Q: What does r2SCAN+rVV10 give for the band of the antisymmetric deformation of CH3 bonded to C (mixed with the antisymmetric deformation of CH3 bonded to O; 2 modes per cell) at the reacting site after the step O-H* + Si(nPr)(OMe)3 → O-Si(nPr)(OMe)2* + MeOH on α-cristobalite SiO2(101) with 4.9 single silanols per nm² (1.6 nm² cell) (remark: such values missed their lab check in r2SCAN+rVV10; the product may have lower forms)?
A: The intensity-weighted band centre (harmonic) is 1481 cm^-1 and the harmonic wavenumber after deuteration (H → D) is 1064 cm^-1.

Q: What does rev-vdW-DF2 give for the band of the bend of SiH bonded to Ge and two Si (mixed with the bend of SiH bonded to three Si; the higher in wavenumber of 2 such; one mode per cell) at the reacting site after the step SiH2* → SiH* + H* (bridging neighbouring atoms of two dimers in one row (Si and Ge)) on otherwise clean Si(001)-2×1 (2.4 nm² cell) (remark: the product may have lower forms)?
A: The ν̃_harm is 601 cm^-1.